DFT results

Crystal; Space group; Case; Functional; Remark; Result
Zn2SnGeN4; Pc; -; PBEsol; -; volume per atom 12.3 Å^3/atom
In2Au2Sn; P-3m1; -; LDA; -; electronic DOS in a window of about ±0.2 eV centered on the Fermi energy 0.385 states/eV per atom
SrPd2Ge2; I4/mmm; (100) slab, film thickness 6.6 Å; r2SCAN; -; WF 3.62 eV
FeCoNi; Imm2; aluminum on the nickel site (Al(Ni)), 1 out of 9; PBEsol; -; ΔE_sub -1.10 eV
Ru3Pt4NiAl4; Cm; neutral aluminum vacancy (V(Al)) (next to 3 Al, 4 Pt and 3 Ru), 36-atom supercell, referenced to the pure elements; r2SCAN+SOC; doubtful: it includes the strain energy of another functional's geometry; formation enthalpy 1.84 eV
HfVPd3Te10; P1; neutral tellurium vacancy (Vac(Te)) (site 9 of 10), 30-atom supercell, referenced to the pure elements; PBEsol; -; formation enthalpy 1.47 eV
Ti2V3Fe; R-3m; -; LDA; -; electronic DOS in a window of about ±0.4 eV centered on the Fermi energy 1.082 states/eV per atom
GeSi2; Pmna; (001) slab, d_slab = 11.0 Å, hydrogen termination; sX-LDA; -; calculated Eg^dir 1.199 eV